Computed values

Formula & Space group & Case & Method & Remark & Result \\
\hline
MgGeSe2 & No. 164 & - & PET-OMAD-S (machine-learned potential) & - & minimum optical phonon frequency ω_min at the Γ point (imaginary modes negative) 72.42 cm^-1 \\
Rb3ClBr2 & P-3m1 & at 0.5 GPa & HSE06 & - & calculated bandgap 5.66 eV \\
Ge3Si & Pmma & +3% biaxial strain in the (010) plane, other dimensions held & Tersoff (force field) & without LO-TO splitting & highest Γ-point phonon frequency 401 cm^-1 \\
HgTi2Cl4 & No. 12 & - & HISS+SOC & - & calculated min. direct gap 0.947 eV \\
TiSeHI & R3m & - & HSE06+D3 & - & cell volume per atom 18.3 Å³/atom \\
Al2TiLa5C2 & No. 139 & - & HSE06 & - & K0 68 GPa \\
Cu5Ge & No. 12 & - & HSE06 & - & cell volume per atom 12.5 Å³/atom \\
GeZr2S3Se3 & No. 156 & - & rVV10 & - & GH 19.66 GPa; VRH Young's modulus 50.10 GPa; single-crystal elastic constant C11 108.8 GPa; single-crystal elastic constant C12 33.52 GPa; single-crystal elastic constant C13 13.96 GPa; single-crystal elastic constant C33 39.78 GPa \\
Al2Cr7 & No. 164 & - & HSE06 & - & calculated bandgap 0.00 eV \\
ZnHg3Se3Te & No. 6 & - & r2SCAN+SOC & - & calculated bandgap 0.00 eV \\
Cd2Hg2Se3Te & No. 6 & (100) biaxial strain, ε = -0.75% & r²SCAN & without LO-TO splitting & highest Γ-point phonon frequency 186 cm^-1 \\
Ru2MoW3 & No. 123 & - & GGA-PBEsol & - & minimum optical phonon frequency ω_min at the Γ point (imaginary modes negative) 16.28 cm^-1 \\